Calculated properties

rock-salt CaSe (Fm-3m), +1.5% uniaxial strain along [110] / PET-OMat-S+D3(BJ) (machine-learned potential) / atomic volume: 26 A^3/atom
MoCo (R-3m) / r²SCAN / net magnetic moment μ: 0.0 μB/atom
BiInSTe2, ultrathin sheet / GGA-PBE / average in-plane Young's modulus Y2D: 38.01 N/m
HfTa2N3 (#164) / PET-MAD-S 1.6 (machine-learned potential) / B0: 254 GPa
Ba2ZrPbO6 (#123) / vdW-DF-C09 / computed VBM–CBM gap: 0.9 eV
SnSi6Ge7 (#5), (100) biaxial strain, ε = +0.5% / GGA-PBE / computed direct band gap: 0.828 eV
HfAgGa2 (#123) / GGA-PBE / atomic volume: 18 A^3/atom
IrNiCu2 (#99) / RPBE / DOS within ~0.2 eV of EF: 1.049 states/eV per atom / mean magnitude of the group velocity on the Fermi surface: 2.757 10⁵ m/s